First-principles data

We ran PBE on a (001) surface slab of Ni (thickness t ≈ 9 Å) and found that its calculated bandgap energy is 0.00 eV.